Simulation summary

MACE-MPA-0 (machine-learned potential) gives BaZrAu4Al4 [P4mm] a mean atomic volume of 21 A^3/atom.